Calculated properties

| crystal | case | method | result |
|---|---|---|---|
| antipolar orthorhombic (Pbca) Hf0.25Zr0.75O2 with Y on 6.25% of the cation sites and compensating vacancies on 1.56% of the O sites | stress-free, one quasi-random Zr23Hf7Y2O63 cell | r²SCAN+rVV10 | mean Bader charge on Y atoms 2.24 e; mean Bader charge on Zr atoms 2.69 e; mean Bader charge on Hf atoms 2.72 e; mean Bader charge on O atoms -1.35 e |
| antipolar orthorhombic (Pbca) HfO2 with Y on 6.25% of the cation sites and compensating vacancies on 1.56% of the O sites | clamped to the polar phase's (001) plane at -3% biaxial strain, in its own lowest orientation, one quasi-random Hf30Y2O63 cell | r²SCAN+rVV10 | mean Bader charge on Y atoms 2.25 e; mean Bader charge on Hf atoms 2.72 e; mean Bader charge on O atoms -1.37 e |